Calculated properties

Compound	Symmetry	System	Method	Remark	Ionization potential (IP) [eV]
SrS3 (strontium trisulfide)	Aea2	(010) facet, 16.1 Å thick film	optB88-vdW	-	5.2
RbNbAsO5Cl	P4/nmm	(100) surface, 10.0 Å film	r²SCAN+D3(BJ)-ATM	-	7.7
WMoO6	Pm	ultrathin sheet, 2L	PBEsol	doubtful	8.7
Sb4STe5	-	neutral Te vacancy (site 5 of 5) in a sheet, 20-atom cell	TASK	doubtful	4.5
RbMgCrBr6	-	(11-20) film, about 10 Å thick, with I for the outermost Br	PBEsol	-	6.2
CaZnSi	P63/mmc	(11-20) facet, 10.4 Å thick film	PBEsol	-	3.9
SrPdTe	P-6m2	(11-20) facet, 9.2 Å thick film	HSE06	-	4.1
In2AlSb3	Imm2	(010) surface, 13.6 Å film	PBEsol	-	4.6
BaAlSnH	P3m1	(11-20) facet, 11.4 Å thick film	LDA	-	4.0
Ca2ZrO4	Pbam	(010) facet, 4.9 Å thick film	HSE06	-	5.7
Na3Tl2Br5	C2/m	(100) surface, 12.6 Å film	HSE06	-	6.9
Zr2NiS4	Cm	(010) facet, 9.1 Å thick film	PBEsol	-	4.7
BaSn2O3	Imma	(001) facet, 15.4 Å thick film	LAK	-	4.4
SiAs (silicon monoarsenide)	-	ultrathin sheet	WC	-	5.5
In2AlN2As	Imm2	(100) facet, 9.2 Å thick film	rev-vdW-DF2	-	5.3
Zr2Se3Te	-	ultrathin sheet	PBEsol	-	5.2